Computed values

formula & symmetry & system & theory & remark & result \\
\hline
amorphous HfO2 with 6.7×10¹⁴ F atoms/cm² & - & reaction Hf(C2H5)3* + F* → Hf vacancy + HfF(C2H5)3(g) at a top Hf atom (originally bonded to 5 F and 1 O), surface unit cell of 1.19 nm² & r2SCAN+rVV10 & not checked against measurements; one patch of a glass that a learned potential made; the surface is metastable, as it has a lower form & desorption energy of the etch product 3.84 eV \\
carbon (C) & Fd-3m & struck C lattice atom, 4 C nearest neighbours, 184-atom supercell at 0 K, initial velocity ~3° from [110] and 37° from the vector to one of those neighbours, aimed to miss the C atom 2.5 Å ahead by 0.1 Å & r2SCAN molecular dynamics & - & farthest excursion of the struck atom (after a recoil of 11.9 eV) 0.84 Å; farthest excursion of the struck atom (after a recoil of 17.2 eV) 1.13 Å; farthest excursion of the struck atom (after a recoil of 20.6 eV) 1.32 Å; farthest excursion of the struck atom (after a recoil of 24.8 eV) 1.52 Å; farthest excursion of the struck atom (after a recoil of 29.7 eV) 1.74 Å; farthest excursion of the struck atom (after a recoil of 35.7 eV) 2.58 Å \\
IGZO (InGaZnO4) & P2/m & Mg_Zn–O_i complex, Ga and Zn ordered in rows, charge +1, spin 1/2, about Cs symmetry, nucleus: In with 5 O at 2.07 to 2.20 Å, 2.59 Å from the atom with the most spin & DD-PBE0 on HSE06 geometries & - & quadrupole coupling eQVzz/h of ¹¹⁵In 198 MHz; net spin on the atom (in its Voronoi cell) -0.003 electrons \\
reaction Hhfac* → hfac* + H* on Ru(0001) & - & Hhfac: hexafluoroacetylacetone (enol), hfac: hexafluoroacetylacetonate & optB88-vdW//rev-vdW-DF2 & the same calculation in rev-vdW-DF2 missed its lab check & activation barrier from the adsorbed reactant 0.78 eV; energy of the transition state relative to the gas-phase reactant -1.51 eV \\
gas-phase DEA reaction SbFBr + e⁻ → SbBr⁻ + F & - & - & ωB97M-V//ωB97X-D3(BJ) & not checked against measurements & thermochemical threshold energy at 0 K 2.69 eV \\
α-Al2O3 & R-3c & Cl on O's site next to a vacancy of O, charge 0, spin 1/2, about C1 symmetry, nucleus: O with 4 Al at 1.85 to 2.05 Å, 2.95 Å from the atom with the most spin & DD-PBE0 on HSE06 geometries & - & isotropic ¹⁷O hyperfine coupling a -39.0 MHz; axial ¹⁷O hyperfine coupling b (A∥ = a + 2b) -5.32 MHz; quadrupole coupling eQVzz/h of ¹⁷O 2.79 MHz; net spin on the atom (in its Voronoi cell) 0.040 electrons \\
Pca2_1 Hf0.5Zr0.5O2:(Y,Ge) with 6.25% Y and 3.12% Ge on the cation sublattice and 1.56% charge-compensating V_O on the O sublattice & - & zero external stress, single Zr15Hf14Y2GeO63 SQS cell, concerted ferroelectric switching via tetragonal geometry & HSE06 on r2SCAN+rVV10 geometries & not checked against measurements & switching barrier 41.4 meV per formula unit \\
[Mn(NH3)(H2O)6]²⁺ complex in water & - & pentagonal bipyramidal, sextet & ωB97M-V/SMD//B3LYP-D4 with no outer waters & - & Wiberg bond order from Mn to ammonia 0.22; lowest Wiberg bond order from Mn to water 0.09; highest Wiberg bond order from Mn to water 0.15 \\
the reaction C2H4* → 2 CH2* on Mo/Si-terminated tetragonal MoSi2(110) & - & - & optB88-vdW//rev-vdW-DF2 & not checked against measurements & reaction energy (each species adsorbed separately) 0.06 eV \\
silicon-I & - & Fe_Si, global-minimum configuration found for each charge state & DD-r2SCAN & - & lowest principal value of the elastic dipole (positive if it expands the crystal) (charge +1, Fermi level at the valence band top) -1.8 eV; middle principal value of the elastic dipole (positive if it expands the crystal) (charge +1, Fermi level at the valence band top) -1.8 eV; highest principal value of the elastic dipole (positive if it expands the crystal) (charge +1, Fermi level at the valence band top) 5.6 eV \\
TS3 for Ge–O cleavage by HCl in the GeO2 cluster model GeCl2(OH)-OGeH3 in aqueous solution & - & 3 further explicit waters, etchant at 1 mol/L, its parts already together, associative path; at this point: Ge-O breaks & B3LYP-D4/C-PCM & - & Ge-O distance (bond to the leaving group) 2.563 Å; magnitude of the imaginary frequency 33 cm-1 \\
the gas-phase reaction WHF4 → WF3 + HF & - & - & transition-state theory on PBE0-D3(BJ) & not checked against measurements; the products need a change of spin & log10 of the high-pressure rate constant in s⁻¹ (200 °C) -8.0; log10 of the high-pressure rate constant in s⁻¹ (300 °C) -4.2; log10 of the high-pressure rate constant in s⁻¹ (400 °C) -1.6 \\
tetragonal polymorph of Hf0.25Zr0.75O2 (P42/nmc) with germanium replacing 3.12% of the host cations & - & zero external stress, random alloy modelled by one Zr24Hf7GeO64 SQS & r2SCAN & the same calculation in r2SCAN+rVV10 missed its lab check & mean static permittivity (at fixed strain) 55.7; lowest principal static permittivity (at fixed strain) 18.4; middle principal static permittivity (at fixed strain) 73.5; highest principal static permittivity (at fixed strain) 75.0 \\
substrate-free 1L 2H-MoTe2 with one Si adatom & - & - & HSE06 & the same atoms are lower as another defect; such sites, shapes and spins missed their lab check & net spin moment (charge +2) 0.0 μB; distance from the Si atom to its nearest neighbour, Te (charge +2) 2.61 Å; height of the Si atom above the sheet's outer atomic plane (charge +2) 1.40 Å; Bader charge of the Si atom (charge +2) 0.59 e; distance from the Si atom to its nearest neighbour, Te (charge +1) 2.58 Å; height of the Si atom above the sheet's outer atomic plane (charge +1) 1.41 Å \\
polar orthorhombic (Pca21) Hf0.5Zr0.5O2 with Mg on 3.12% of the cation sites and compensating vacancies on 1.56% of the O sites & - & (111) thin film under +3% biaxial strain, one quasirandom Zr16Hf15MgO63 supercell & r2SCAN+rVV10 & - & effective coordination number of O 3.3; mean bond length of O 2.145 Å \\
bare Ta(110) & - & O atom (in OH; bonded to H, and to 3 Ta of the surface) of reacted H2O (split into OH (on Ta) and H (on Ta)), coverage 0.81 per nm² & PBEsol ΔSCF on r2SCAN+rVV10 geometries & not checked against measurements; other products may be lower & core-level O 1s binding-energy shift (relative to O bonded to 2 H in gaseous H2O, after adding the adsorbate-free surface's work function) -2.18 eV \\
[In(H2O)6]^3+ + C6H4O2^2- = [In(C6H4O2)(H2O)4]^+ + 2 H2O (aqueous) & - & ligand, in any protonation state: catecholate & ωB97M-V/SMD//B3LYP-D4 with 12 explicit outer waters & this method missed its lab check; the method's mean absolute error on like measurements is 1.8 log units & log10 of the binding constant at 25 °C 20.8; standard Gibbs energy of reaction at 25 °C -118.9 kJ/mol \\
Mo & Im-3m & Ag migration by the vacancy mechanism, on Mo's site, paired with a vacancy of Mo & PBEsol on r2SCAN geometries & the same calculation in r2SCAN missed its lab check on differences between solutes & activation energy of diffusion with equilibrium vacancies 3.73 eV; activation energy of diffusion at a fixed vacancy concentration 0.75 eV \\
polar orthorhombic (Pca21) Hf0.75Zr0.25O2 with uncompensated vacancies on 3.12% of the O sites & - & stress-free, one quasi-random Hf24Zr8O62 cell, lowest unconstrained path found for polarization reversal in 32 formula units & LDA & not checked against measurements; a path that begins at a vacancy wasn't tried & switching barrier 52.6 meV per formula unit \\
the reaction acac* + NH3* → Hacac* + NH2* on Co(0001) & - & Hacac: acetylacetone (enol), acac: acetylacetonate & r2SCAN+rVV10//rev-vdW-DF2 & the same calculation in rev-vdW-DF2 missed its lab check & activation barrier from the separately adsorbed reactants 1.30 eV \\
amorphous In-Ga-O with In:Ga = 2:1 & - & H atom (neighbours In at 1.90 Å (which has 5 O), In at 2.18 Å (5 O), In at 2.43 Å (5 O); nearest O at 2.76 and 2.77 Å) at an O vacancy holding two H (charge +2; as one H on metal and a hydroxyl; the missing O was bonded to 4 In; nearest metals In at 2.1 Å, In at 2.2 Å, In at 2.3 Å, In at 2.6 Å and In at 3.6 Å) & HSE06 on r2SCAN geometries & such values missed their lab check, which had only other elements; a learned potential made the glass & quadrupole coupling C_Q of ²H 0.041 MHz; field-gradient asymmetry η 0.40 \\
pair of neutral Ne and Ir atoms in vacuum & - & lowest electronic state found, head-on collision, vs. center-of-mass energy & scalar-relativistic CCSD(T) & not checked against measurements & distance of closest approach (at 300 eV) 0.731 Å; distance of closest approach (at 1000 eV) 0.520 Å; distance of closest approach (at 3000 eV) 0.3562 Å \\
dissociation of [SeO2(OH)]⁻ into [SeO3]²⁻ and H⁺ in water & - & - & ωB97M-V/C-PCM//B3LYP-D4 with no outer waters and a literature proton hydration energy & the same calculation in ωB97M-V/SMD missed its lab check & pKa at 25 °C 19.6 \\
bare m-ZrO2(-111) surface & - & ordered monolayer of the amine C4H11N (R-NH2 → RNH2*, R = butyl) & optB88-vdW on rev-vdW-DF2 geometries & not checked against measurements; a small difference, which magnifies errors & reaction energy per added molecule (on going from 2.25 to 4.51 per nm², negative if favourable) -1.2 eV \\